Calculated properties

[PET-OMAD-S (machine-learned potential)] tetragonal Ag4Mg2Sr (space group #139), (100) face, 10.7 Å thick: specific surface energy = 0.97 J m⁻²
[r²SCAN] Pb4SnSeTe4 (space group R-3m), (11-20) surface, 4.5 Å film: specific surface energy = 0.21 J m⁻²